Calculated properties

Crystal, Space group, System, experiment, Method, Remark, Result
orthorhombic Pb₃CrO₆, #36, -, -, HSE06+D3, -, "highest zone-centre vibrational wavenumber from HSE06, excluding the LO shift 979 cm-1; HSE06-calculated scattering efficiency S of the strongest Raman band above 50 cm⁻¹ 1100.8 10⁻⁹ per cm and steradian; area of the most intense Raman band as a percentage of the total spectral area (HSE06) 23 %; HSE06 Raman efficiency summed over all non-longitudinal modes above 50 cm⁻¹ 4723.8 10⁻⁹ per cm and steradian; HSE06 Raman shift of the most intense line 911 cm-1"
cubic HgIn₄Te₃, #215, -, -, HSEsol, -, theoretical density 5.86 g/cm³; energy relative to competing phases 118 meV per atom
Ni2In3, P-3m1, -, -, "r²SCAN, from the Fermi surface", -, mean plasma energy ħω_p 5.15 eV
spinel zinc rhodium oxide(100) slab, -, -, -, DFT (r2SCAN), may be polar, surface energy 1.91 J m-2
tetragonal SmCo₉Si₄, #140, -, "density 7.553 g/cm³ (Ce2Ni17Si9 type, powder, X-ray density, X-ray Rietveld refinement)", DFT (r2SCAN), -, theoretical density 7.74 g/cm³; energy relative to competing phases -2 meV per atom; Fermi-level density of states 0.35 per eV per atom
tetragonal BeAl₂S₄, #82, -, -, hybrid DFT (HSE06), -, V/N 19.1 Å^3/atom
orthorhombic PtGe₄, #68, -, -, DFT (r2SCAN), -, computed energy gap 0.00 eV
rhombohedral Ti₂PTe₂, #166, -, -, optB86b-vdW, -, V/N 21.7 Å^3/atom
monoclinic Ba₃MoO₆(113̄) slab, #14, -, -, DFT (r2SCAN), -, ionization potential (IP) 5.24 eV
monoclinic Ca₂Pd₃O₈, #12, "temperature: 300, mass of: Pd, mass: 72.6", -, "Boltzmann equation in r²SCAN+rVV10, with Pd's mass set to 72.6", -, "average lattice thermal conductivity at 300 K (BTE, r2SCAN) with the atomic mass of one element changed 18.15 W/mK; lattice thermal conductivity along the most conductive direction at 300 K (BTE, r2SCAN, atomic mass of one element changed) 21.17 W/mK; lowest directional κ_L at 300 K (r2SCAN, phonon BTE, mass of one element altered) 12.28 W/mK; lattice thermal conductivity anisotropy κ_max/κ_min at 300 K with one element's mass changed (BTE, r2SCAN) 1.72; direction-averaged κ_L at 300 K without isotope scattering (r2SCAN phonon BTE, modified atomic mass for one element) 18.49 W/mK; mean relative phonon linewidth at 300 K (BTE, r2SCAN, one element's mass changed) 0.70 %"
orthorhombic CaRh₂O₄, #62, -, -, DFT (r2SCAN), -, "κ_lat along the a axis at 300 K from the phonon Boltzmann equation in r2SCAN 7.53 W/mK; lattice thermal cond. κ_latt ∥ b (T = 300 K, r2SCAN, Boltzmann eq.) 25.89 W/mK; c-axis κ_lat at 300 K from first-principles Boltzmann transport (r²SCAN) 10.64 W/mK; Λ at κ_cum/κ_L = 0.5 (r2SCAN phonon BTE, 300 K) 46.6 nm; isotropic average of the lattice thermal conductivity tensor at 300 K without isotopic disorder (phonon Boltzmann equation, r2SCAN meta-GGA) 14.79 W/mK; 4-phonon to total scattering rate ratio for heat-carrying modes (phonon BTE, r2SCAN, 300 K) 19.2 %"
ZrGeTe4, Cmc21, "temperature: 600, bands: hse06, carriers: electrons, doping: 19", -, "AMSET without the carriers' screening of phonons (r²SCAN's bands fitted to HSE06's, with spin-orbit coupling)", -, "S (AMSET, n_e = 10¹⁹ cm⁻³, T = 600 K) -348 μV K⁻¹; maximum n-type power factor at 600 K (AMSET) 22.7 μW/(cm K²); maximum n-type power factor along the best axis at 600 K (AMSET) 41.7 μW/(cm K²); n-type power factor anisotropy at 600 K (AMSET, best-axis peak over worst-axis value at the same doping) 3.4; peak n-type ZT at 600 K with an assumed lattice thermal conductivity 0.85"
orthorhombic Y₂PtGe, #38, -, -, "r²SCAN, for the best-conducting or the mean polarisation", above a zero of ε1 at 1.58 eV that is too damped to count, E_pl of the lowest plasmon mode (best-conducting or average polarization) 14.37 eV
hexagonal zinc telluride, #186, -, -, hybrid DFT (HSE06), -, hole Fermi surface complexity factor (HSE06) 0.9; minimum effective mass of holes over all directions at the HSE06 level 0.40 m_0; HSE06 hole effective mass along the heaviest direction 0.88 m_0; smallest HSE06 direct gap between the top two valence bands near the band edge 0.05 eV; assured valence-band Fermi surface complexity factor N_v*K* from HSE06 0.9; assured hole DOS mass m_dh calculated with the HSE06 hybrid functional 0.45 m_0
cubic LiMgIrIn, #216, -, -, DFT (r2SCAN), -, V/N 16.3 Å^3/atom
orthorhombic magnesium metaborate (MgB₂O₄), #60, (101)-oriented surface, -, r²SCAN+rVV10, -, ionization potential (IP) 7.16 eV
cubic Tb₆ScS₈, #225, -, -, DFT (r2SCAN), -, shear elastic modulus 55 GPa; Young's modulus (Y) 136 GPa
Ca3CdO4, Pmmn, -, -, hybrid DFT (HSE06), -, "lattice thermal conductivity κ_a at 300 K (Boltzmann transport, HSE06 hybrid functional) 23.53 W/mK; lattice thermal conductivity along the b axis at 300 K from the Boltzmann transport equation with HSE06 9.90 W/mK; lattice thermal cond. κ_latt ∥ c (T = 300 K, HSE06, Boltzmann eq.) 8.63 W/mK; phonon mean free path at 50% cumulative lattice thermal conductivity at 300 K (BTE, HSE06) 131.3 nm; HSE06-BTE average κ_lat at 300 K with no isotope scattering 14.20 W/mK; 4ph share of the total scattering rate of heat-carrying phonons at 300 K (HSE06 phonon BTE) 7.4 %"
Ni3Sn, Fm-3m, -, -, DFT (r2SCAN), -, total magnetic moment per atom 0.00 Bohr magnetons per atom
defect chalcopyrite ZnGa2Te4, I-4, "temperature: 700, grain: 20", -, hybrid DFT (HSE06), -, "lattice thermal cond. κ_latt ∥ c (T = 700 K, HSE06, Boltzmann eq.) 2.36 W/mK"
tetragonal zinc cyanamide (ZnCN₂), #122, -, -, Boltzmann equation in r²SCAN, -, "proportion of κ_L due to wave-like phonon tunnelling at 300 K (Boltzmann equation, r2SCAN) 7.16 %; ratio of maximum to minimum directional lattice thermal conductivity at 300 K from the Boltzmann transport equation with the r2SCAN functional 1.21; lowest directional κ_L at 300 K (r2SCAN, phonon BTE) 6.07 W/mK; average relative linewidth ⟨Γ/ω⟩ at 300 K from the r2SCAN phonon Boltzmann equation 2.34 %; average κ_L (r2SCAN, 300 K) 6.51 W/mK"
Sr-hardystonite (strontium zinc silicate), -, "temperature: 300, mass of: Zn, mass: 24.3", -, "Boltzmann equation in r²SCAN, with Zn's mass set to 24.3", -, "average lattice thermal conductivity at 300 K (BTE, r2SCAN) with the atomic mass of one element changed 2.52 W/mK; lattice thermal conductivity along the most conductive direction at 300 K (BTE, r2SCAN, atomic mass of one element changed) 2.73 W/mK; lowest directional κ_L at 300 K (r2SCAN, phonon BTE, mass of one element altered) 2.09 W/mK; lattice thermal conductivity anisotropy κ_max/κ_min at 300 K with one element's mass changed (BTE, r2SCAN) 1.31; direction-averaged κ_L at 300 K without isotope scattering (r2SCAN phonon BTE, modified atomic mass for one element) 2.53 W/mK; mean relative phonon linewidth at 300 K (BTE, r2SCAN, one element's mass changed) 3.32 %"
Y2Al3, Fdd2, -, -, DFT (r2SCAN), -, net transport spin polarization along the majority-spin direction 10 %; minimum plasma frequency over all directions 1.99 eV; maximum plasma frequency over all directions 3.06 eV; resistivity–mean free path product 21.9 10⁻¹⁶ Ω m²; ρλ along the best axis 17.4 10⁻¹⁶ Ω m²; highest ρλ among the transport axes 37.1 10⁻¹⁶ Ω m²
orthorhombic La₃Mg₇Tl₄(011) slab, #71, -, -, DFT (r2SCAN), -, surface energy 0.75 J m-2